formula & case & functional & smallest bond length between N of the adsorbate and Rh of the surface [angstrom] & intra-adsorbate N–H bond length [angstrom] \\
\hline
NH2 adsorbed on Rh(111) precovered with 1.9 (MeCp) per nm² & 1.57 nm² cell & rev-vdW-DF2 & 2.07 & 1.02 \\